Simulation summary

| formula | space group | case | functional | remark | smallest-magnitude principal value of the ¹¹¹Cd hyperfine tensor [MHz] | intermediate-magnitude principal value of the ¹¹¹Cd hyperfine tensor [MHz] | cadmium-111 principal hyperfine constant largest in magnitude [MHz] |
|---|---|---|---|---|---|---|---|
| wurtzite GaN | P63mc | As on N's site next to Cd on Ga's site, charge 0, spin 1/2, about Cs symmetry, nucleus: Cd with 3 N at 2.12 to 2.13 Å and 1 As at 2.47 Å, part of the defect, 2.47 Å from the atom with the most spin | hybrid DFT (HSE06) | the isotropic part lacks core polarization | 110 | 338 | 338 |